Simulation summary

Li3Ca2NbO6 (C2/m)
functional: r2SCAN shifted to the HSE06 gap
refractive index at 589 nm approximately along c*: 1.89
refractive index n at 7° from [100] (λ = 589 nm): 1.94
RI at 589 nm (along b): 1.96